Simulation summary

| crystal | space group | system | theory | calculated band-gap energy [eV] |
|---|---|---|---|---|
| rhodium aluminum germanide RhAl6Ge2 | P-62m, no. 189 | (10-10) surface plane, t_film = 11.6 Å | DFT-r2SCAN | 0.00 |